Computed values

When a free-standing (001) film of 6 cation layers cut from antipolar orthorhombic (Pbca) ZrO2 (indexed on a 10.1 × 5.3 × 5.1 Å cell, bare, doped with 2 Gd for Zr and 1 O vacancy per 53 Å² cell, dopants in the middle layers) is calculated with PBEsol on r2SCAN+rVV10 geometries (remark: not checked against measurements; the doped film is only metastable; includes a rearrangement of a face), the dopant formation energy with bixbyite Gd2O3 as source and monoclinic ZrO2 as sink is 0.227 eV per Gd and the absolute difference in vacuum-level step between the doped and undoped films is 0.39 eV.